Simulation summary

CdMg$_3$H$_2$F$_6$ in C2/m / GLLB-SC (remark: doubtful) / hole mass (harmonic mean over directions): 2.606 m_e